{"formula": "m-ZrO₂", "case": "Ir at the Zr position (IrZr), charge +3, spin 2, about C1 symmetry, nucleus: Zr with 7 O at 2.04 to 2.26 Å, 3.23 Å from the atom with the most spin", "xc": "DD-PBE0 on HSE06 geometries", "remark": "hardly checked against measurements for such a metal; the isotropic part lacks core polarization", "⁹¹Zr dipolar hyperfine term T (A∥ = a_iso + 2T) [MHz]": -0.87}